DFT results

r²SCAN on HSE06 geometries predicts that a nearest-neighbor N_O–V_O pair in baddeleyite (zirconium(IV) oxide) (charge 0, spin 1/2, on the O site with 4 Zr at a mean 2.21 Å and the O site with 3 Zr at a mean 2.09 Å, about C1 symmetry, nucleus: Zr with 5 O at 2.06 to 2.29 Å and 1 N at 2.09 Å, 3.48 Å from the atom with the most spin) (remark: not checked against measurements; the sign means little, as η is near 1) has a quadrupole coupling eQVzz/h of ⁹¹Zr of 43.2 MHz.